{"formula": "YSH", "sg": "P63/mmc", "case": "+2% biaxial strain in the (11-20) plane", "xc": "vdW-DF-cx", "E_strained − E_unstrained [meV per atom]": 7.673, "⟨σ∥⟩ (tension positive) [GPa]": 4.029}
{"formula": "chalcopyrite-type ZnSiP2", "case": "+1.5% biaxial strain in the (001) plane", "xc": "r2SCAN", "E_strained − E_unstrained [meV per atom]": 3.773, "⟨σ∥⟩ (tension positive) [GPa]": 2.139}
{"formula": "Ag1 Hg2 In1 S4", "sg": "I-42m, No. 121", "case": "+3% uniaxial strain along [001]", "xc": "PBEsol", "E_strained − E_unstrained [meV per atom]": 1.764, "uniaxial stress (tension positive) [GPa]": 0.794}
{"formula": "Ge5 Si1", "sg": "P3m1, No. 156", "case": "+1.6% uniaxial strain along [0001]", "xc": "PBEsol", "E_strained − E_unstrained [meV per atom]": 2.596, "uniaxial stress (tension positive) [GPa]": 2.331}
{"formula": "ilmenite LiNbO3", "case": "+2% biaxial strain in the (11-20) plane", "xc": "CHGNet 0.3.0 (machine-learned potential)", "E_strained − E_unstrained [meV per atom]": 2.552, "⟨σ∥⟩ (tension positive) [GPa]": 1.741}
{"formula": "Cs2 I4 Se1", "sg": "I4/mmm, No. 139", "case": "-1.2% biaxial strain in the (001) plane", "xc": "r2SCAN+D3(BJ)", "E_strained − E_unstrained [meV per atom]": 0.710, "⟨σ∥⟩ (tension positive) [GPa]": -0.188}
{"formula": "Cd3 Mg3 Se5 Te1", "sg": "P3m1, No. 156", "case": "-1.6% uniaxial strain along [0001]", "xc": "PBEsol", "E_strained − E_unstrained [meV per atom]": 1.095, "uniaxial stress (tension positive) [GPa]": -0.763}
{"formula": "Li2O", "sg": "Fm-3m", "case": "+2.25% shear strain between [001] and [110]", "xc": "r2SCAN+D3(BJ)", "E_strained − E_unstrained [meV per atom]": 0.852, "shear stress [GPa]": 1.568}
{"formula": "Ga1 H4 Rb1", "sg": "F-43m, No. 216", "case": "+0.5% biaxial strain in the (111) plane", "xc": "r2SCAN", "E_strained − E_unstrained [meV per atom]": 0.052, "⟨σ∥⟩ (tension positive) [GPa]": 0.094}
{"formula": "Hf2 Pt1 S6", "sg": "P-3m1, No. 164", "case": "+1% uniaxial strain along [11-20]", "xc": "r2SCAN+D3(BJ)", "E_strained − E_unstrained [meV per atom]": 1.005, "uniaxial stress (tension positive) [GPa]": 1.522}
{"formula": "Hg1 Mg1 O2", "sg": "R-3m, No. 166", "case": "-1% uniaxial strain along [1-100]", "xc": "MACE-MPA-0 (machine-learned potential)", "E_strained − E_unstrained [meV per atom]": 0.496, "uniaxial stress (tension positive) [GPa]": -1.137}
{"formula": "3R-WS2", "case": "-2.4% uniaxial strain along [1-100]", "xc": "optB88-vdW", "E_strained − E_unstrained [meV per atom]": 7.804, "uniaxial stress (tension positive) [GPa]": -5.762}
{"formula": "Cd1 Cu2 Sn1 Te4", "sg": "I-42m, No. 121", "case": "+1.5% uniaxial strain along [100]", "xc": "PBEsol", "E_strained − E_unstrained [meV per atom]": 0.651, "uniaxial stress (tension positive) [GPa]": 0.499}
{"formula": "Mo3 O12 W1", "sg": "Cm, No. 8", "case": "+1.2% biaxial strain in the (001) plane", "xc": "vdW-DF", "E_strained − E_unstrained [meV per atom]": 1.246, "⟨σ∥⟩ (tension positive) [GPa]": 1.246}
{"formula": "chalcopyrite MgGeP2", "case": "+2.25% shear strain between [100] and [001]", "xc": "PBEsol+D3(BJ)", "E_strained − E_unstrained [meV per atom]": 1.517, "shear stress [GPa]": 1.007}
{"formula": "Al1 O4 Sc1 Zn1", "sg": "R3m, No. 160", "case": "-1.2% uniaxial strain along [0001]", "xc": "r2SCAN", "E_strained − E_unstrained [meV per atom]": 1.168, "uniaxial stress (tension positive) [GPa]": -2.730}
{"formula": "YScAlN3", "sg": "P3m1", "case": "+2.4% uniaxial strain along [1-100]", "xc": "LAK", "E_strained − E_unstrained [meV per atom]": 4.881, "uniaxial stress (tension positive) [GPa]": 5.328}
{"formula": "TiSnS4", "sg": "P-3m1", "case": "+2.25% biaxial strain in the (0001) plane", "xc": "rev-vdW-DF2", "E_strained − E_unstrained [meV per atom]": 9.724, "⟨σ∥⟩ (tension positive) [GPa]": 3.220}
{"formula": "Mo1 S1 Se1", "sg": "Cm, No. 8", "case": "+2.25% biaxial strain in the (100) plane, other dimensions held", "xc": "rVV10", "E_strained − E_unstrained [meV per atom]": 13.83, "⟨σ∥⟩ (tension positive) [GPa]": 4.728}
{"formula": "Hg1 Mg1 S2", "sg": "P3m1, No. 156", "case": "+0.75% uniaxial strain along [1-100]", "xc": "r2SCAN+D3(BJ)", "E_strained − E_unstrained [meV per atom]": 0.198, "uniaxial stress (tension positive) [GPa]": 0.355}
{"formula": "Cd2 Mg1 S3", "sg": "P3m1, No. 156", "case": "-1% biaxial strain in the (0001) plane", "xc": "PBEsol", "E_strained − E_unstrained [meV per atom]": 1.396, "⟨σ∥⟩ (tension positive) [GPa]": -0.933}
{"formula": "Bi1 I6 In1 Rb2", "sg": "R-3, No. 148", "case": "-3.6% biaxial strain in the (11-20) plane, other dimensions held", "xc": "PET-MAD-S 1.6 (machine-learned potential)", "E_strained − E_unstrained [meV per atom]": 5.977, "⟨σ∥⟩ (tension positive) [GPa]": -0.889}
{"formula": "Ga1 In2 P3", "sg": "P3m1, No. 156", "case": "-2.25% biaxial strain in the (0001) plane", "xc": "PBEsol+D3(BJ)", "E_strained − E_unstrained [meV per atom]": 12.27, "⟨σ∥⟩ (tension positive) [GPa]": -3.733}
{"formula": "Al2 In3 P3 Sb2", "sg": "R3m, No. 160", "case": "+0.75% shear strain between [11-20] and [0001]", "xc": "PBEsol", "E_strained − E_unstrained [meV per atom]": 0.117, "shear stress [GPa]": 0.186}